We ran HSE06+D3 on orthorhombic potassium tetrathioantimonate and found that its ω_max(Γ) with LO-TO splitting is 405 cm⁻¹.